Crystal & System & Functional & Remark & Result \\
\hline
a Si dangling bond (backed by three O) near the interface of SiO2 on Si(001) (model 3) & 3.6 Å into the amorphous SiO2 from interface 2, total charge 0, reaction: Si• + H2S → Si-SH + H & HSE06 & one path at one site in one model; not checked against measurements & energy of the initial state relative to the neutral dangling bond alone and H2S in the gas 0.07 eV; energy of the transition state relative to the neutral dangling bond alone and H2S in the gas 0.26 eV; energy of the final state relative to the neutral dangling bond alone and H2S in the gas 0.16 eV \\
a Si dangling bond (backed by two O and one Si) near the interface of SiO2 on Si0.75Ge0.25(110) strained to Si & 1.4 Å into the amorphous SiO2 from interface 1, total charge 0, reaction: Si• + H2S → Si-SH + H & r²SCAN & one path at one site in one model; the bonds that change differ from those named; the released atom ends up bonded, not free; may include a change elsewhere in the stack; not checked against measurements & energy of the initial state relative to the neutral dangling bond alone and H2S in the gas 0.58 eV; energy of the transition state relative to the neutral dangling bond alone and H2S in the gas 0.78 eV; energy of the final state relative to the neutral dangling bond alone and H2S in the gas -0.75 eV \\
dangling bond of Si3≡Si• type near the Si(001)/HfSiO4 interface & 0.6 Å into the Si from interface 1, the upper (001) face of Si against HfSiO4, total charge 0, reaction: Si• + H2S → Si-SH + H & HSE06 & one path at one site in one model; the released atom ends up bonded, not free; an end point may not be fully relaxed; the path dips below its start; not checked against measurements & energy of the initial state relative to the neutral dangling bond alone and H2S in the gas 0.65 eV \\